DFT results

## Nb (Im-3m), interstitial B at the 1/2⟨111⟩ screw dislocation, Burgers vector 1/2⟨111⟩, line along ⟨111⟩, one defect per 8.5 Å of line
GGA-PBEsol results
nearest-neighbor distance of B in the bulk: 2.10 Å
Löwdin partial charge of B in bulk material: -0.76 e